{"compound": "YRh2Ga3", "space_group": "P6/mmm", "method": "HSE06 hybrid DFT", "density of states within about 0.2 eV of the Fermi level [states/eV per atom]": 0.430}
{"compound": "W₃NbMo₂Ru₃Ni₃", "space_group": "P1̄", "method": "HSE06 hybrid DFT", "energy of formation [eV/atom]": 0.01}
{"compound": "Sr₄N₂Se", "space_group": "Cmcm", "method": "DFT (PBEsol)", "volume [Å³/atom]": 23.4}
{"compound": "Ga₄P₂AsSb", "space_group": "P3m1", "method": "PET-OMat-S (machine-learned potential)", "shear modulus (Hill average) [GPa]": 34.65, "Young's modulus (Hill average) [GPa]": 87.06, "elastic constant C11 [GPa]": 104.9, "elastic constant C12 [GPa]": 38.14, "elastic constant C13 [GPa]": 30.08, "elastic constant C33 [GPa]": 130.9}
{"compound": "CdCo₃O₄", "space_group": "P4̄m2", "method": "r2SCAN meta-GGA", "remark": "not the ground state", "net moment [μB/atom]": 1.13}
{"compound": "TiRu3", "space_group": "P63/mmc", "method": "HISS", "density of states within about 0.2 eV of the Fermi level [states/eV per atom]": 0.856}
{"compound": "La2PtCuC", "space_group": "P4/mmm", "method": "optB88-vdW", "remark": "doubtful: it includes the strain energy of another functional's geometry", "energy of formation [eV/atom]": -0.43}
{"compound": "Cs₂NaAlBrF₅", "space_group": "I4mm", "method": "HSE06 hybrid DFT", "remark": "doubtful: it includes the strain energy of another functional's geometry", "energy of mixing from Cs2NaAlF6 and Cs2NaAlBr6 in the Fm-3m structure [meV/atom]": 62.17}
{"compound": "AuAl₂S₃I", "space_group": "Cm", "method": "PET-MAD-S 1.6 (machine-learned potential)", "energy of formation [eV/atom]": -0.89}
{"compound": "Lu₃Pd₆Ag₂Au", "space_group": "C2/m", "method": "vdW-DF2", "density of states within about 0.4 eV of the Fermi level [states/eV per atom]": 0.349}
{"compound": "ScTiPt2", "space_group": "Pmma", "method": "SevenNet-l3i5 (machine-learned potential)", "lowest optical phonon at the zone centre (negative if imaginary) [cm⁻¹]": 57.18}
{"compound": "BeCdO₂", "space_group": "I4̄2d", "system": "+2% uniaxial strain along [100]", "method": "MACE-MPA-0 (machine-learned potential)", "energy relative to the unstrained cell [meV/atom]": 1.728, "uniaxial stress, positive in tension [GPa]": 2.626}
{"compound": "CsLi₂Au₃Br₆", "space_group": "C2/m", "method": "r2SCAN meta-GGA", "remark": "without LO-TO splitting", "top optical phonon [cm-1]": 262}
{"compound": "cubic perovskite rubidium tantalate", "method": "SOGGA", "lowest optical phonon at the zone centre (negative if imaginary) [cm⁻¹]": -60.28, "mean electronic relative permittivity": 5.844, "long-wavelength refractive index (mean over directions)": 2.417, "birefringence (extraordinary less ordinary index)": 0.000}
{"compound": "TiNiGe", "space_group": "Pnma", "system": "-0.75% biaxial strain in the (001) plane", "method": "HSE06 hybrid DFT", "computed band gap [eV]": 0.00}
{"compound": "SrPbP", "space_group": "P4/nmm", "system": "at 4.5 GPa", "method": "r2SCAN meta-GGA", "volume [Å³/atom]": 27.6}